With ωB97M-V//ωB97X-D3(BJ), we obtain for gaseous Cr(CO)4(NMe3) (name: tetracarbonyl(trimethylamine)chromium) a Cr 3d component of the MO emptied upon vertical ionization of 68 %, an O 2p component of the MO emptied upon vertical ionization of 16 %, a C 2p component of the MO emptied upon vertical ionization of 12 % and an rms radius of the hole orbital for vertical ionization of 1.6 Å.